Calculated properties

MoMnSb₂ (space group No. 164)
functional: r²SCAN+rVV10
volume: 21 A^3/atom

FeAlSb (space group No. 156)
functional: r²SCAN+rVV10
volume: 21 A^3/atom

TiAl (space group No. 51)
functional: DFT-r2SCAN
volume: 16 A^3/atom

MgMo₂O₄ (space group No. 10)
functional: r²SCAN+U
volume: 12 A^3/atom

MnWSiS₆ (space group No. 11)
functional: r²SCAN+rVV10
volume: 20 A^3/atom

CrP2O6 (space group I4/mmm)
functional: r²SCAN+U+rVV10
volume: 16 A^3/atom

BaIr₂O₆ (space group No. 162)
functional: DFT-r2SCAN
volume: 15 A^3/atom

La₁₂Co₆Sn (space group No. 204)
functional: DFT-r2SCAN
volume: 28 A^3/atom

VSb (space group No. 129)
functional: r²SCAN+rVV10
volume: 21 A^3/atom

CdOI₂ (space group No. 14)
functional: r²SCAN+rVV10
volume: 29 A^3/atom

CaPtAl₂ (space group No. 63)
functional: DFT-r2SCAN
volume: 20 A^3/atom

CdFeInO₄ (space group No. 74)
functional: r²SCAN+U
volume: 13 A^3/atom

PtIrBr₇ (space group No. 14), without spin polarization
functional: r²SCAN+rVV10
volume: 27 A^3/atom

Cr₂Ga₂C (space group No. 194)
functional: DFT-r2SCAN
volume: 13 A^3/atom

Al₄SiC₂ (space group No. 6)
functional: DFT-r2SCAN
volume: 13 A^3/atom

VWSn₂ (space group No. 12)
functional: DFT-r2SCAN
volume: 21 A^3/atom

NiCoO₃ (space group No. 146)
functional: DFT-HSE06
volume: 9 A^3/atom

LaTiVO₆ (space group No. 2)
functional: DFT-r2SCAN
volume: 14 A^3/atom

SnSb₂Se₃S (space group No. 62)
functional: r²SCAN+rVV10
volume: 27 A^3/atom

InAlSe₂S (space group No. 169)
functional: r²SCAN+rVV10
volume: 25 A^3/atom

BaY₂SnSe₆ (space group No. 58)
functional: DFT-r2SCAN
volume: 26 A^3/atom

Ti₃Co₂NiCuIn (space group No. 25)
functional: DFT-r2SCAN
volume: 14 A^3/atom

Mn₂Al₉ (space group No. 12)
functional: DFT-r2SCAN
volume: 15 A^3/atom

TiGeMoO₆ (space group No. 33)
functional: r²SCAN+U
volume: 10 A^3/atom